Simulation summary

crystal  system  functional  remark  lowest resonant phonon-scattering frequency (sharp or broad, from the scattering phase shifts) [THz]
4H-silicon carbide  substitutional K impurity at the Si site, 4H, Si(k) site, charge state +1, 2 unpaired electrons  HSE06 (partly with r2SCAN force constants) + T-matrix  not checked against measurements; the defect's scattering is probably a little low; a charged defect's resonance can depend on the cell's size; leaves out scattering by the defect's spin or reorientation; from a small supercell, whose images affect the defect strongly  4.5